Computed values

Within DFT-PBEsol, LiMoOsAl (F-43m) is found to have a bulk modulus B of 201 GPa.
Within DFT-PBEsol, MnHfSb<sub>2</sub> (P-3m1) is found to have a bulk modulus B of 74 GPa.